Computed values

LiAl(SeO₄)₂(112̄) surface [No. 12] by r2SCAN -> surface formation energy 0.47 J/m^2